* GaAgNBr(11-20) surface (R3m), 8.3 Å thin film: DFT-PBEsol ionization potential 6.2 eV